{"compound": "TaRhNi₄", "space_group": "F4̄3m", "system": "+2% equibiaxial strain in (111)", "method": "r2SCAN-L", "electronic density of states near the Fermi level (within about 0.2 eV) [states/eV per atom]": 1.122}
{"compound": "Ni₃Au₂AgGe₂", "space_group": "Amm2", "method": "DFT-r2SCAN", "E_f [eV/atom]": 0.1}
{"compound": "RuPt", "space_group": "P4/mmm", "system": "+3.38% shear strain between [001] and [100]", "method": "DFT-HSE06", "electronic density of states near the Fermi level (within about 0.2 eV) [states/eV per atom]": 0.908, "mean carrier speed at the Fermi energy [10⁵ m/s]": 7.117, "strain-induced change in total energy [meV/atom]": 11.51, "τ_shear [GPa]": 7.481}
{"compound": "MoFe3", "space_group": "P63/mmc", "method": "DFT-r2SCAN", "remark": "doubtful: it relaxed to a cell whose proportions differ from the given one's by over 8%", "electronic density of states near the Fermi level (within about 0.2 eV) [states/eV per atom]": 0.749, "degree of spin polarisation around E_F [%]": -58.51, "largest atomic spin magnetic moment [μB]": 2.243}
{"compound": "LiZrPdIn", "space_group": "P4̄3m", "method": "WC", "electronic density of states near the Fermi level (within about 0.4 eV) [states/eV per atom]": 0.325}
{"compound": "Sr₃In₃Ge₂TaO₁₄", "space_group": "P321", "method": "DFT-HSE06", "calculated minimum direct band gap [eV]": 4.529}
{"compound": "B₅P₂AsSb₂", "space_group": "Imm2", "method": "PET-OMAD-S (machine-learned potential)", "bulk modulus B_0 [GPa]": 131}
{"compound": "Cr2N", "space_group": "Pbcn", "method": "DFT-PBEsol", "cell length a [Å]": 4.375, "cell length b [Å]": 5.456, "unit cell dimension c [Å]": 4.675, "density [g/cc]": 7.023, "mean nearest-neighbor separation [Å]": 1.890, "measured": "Cr2N (hexagonal, P-31m): density 6.51 g/cm³ (theoretical)"}
{"compound": "MgZn3S2Se2", "space_group": "R3m", "method": "r2SCAN+rVV10", "calculated minimum direct band gap [eV]": 2.020}
{"compound": "2H-tungsten(IV) selenide", "system": "shear strain of +2.25% between the [112̄0] and [11̄00] directions", "method": "DFT (LDA)", "remark": "doubtful", "CBM effective mass [m_0]": 0.50}
{"compound": "AgTlVF₆", "space_group": "F4̄3m", "system": "-4.5% equibiaxial strain in (111)", "method": "DFT-PBEsol", "degree of spin polarisation around E_F [%]": 100, "largest atomic spin magnetic moment [μB]": 0.967, "strain-induced change in total energy [meV/atom]": 5.699, "⟨σ_∥⟩ (tension positive) [GPa]": -1.112}
{"compound": "C15 TiCo2", "space_group": "Fd-3m", "method": "DFT-PBEsol", "calculated electronic band gap [eV]": 0.0}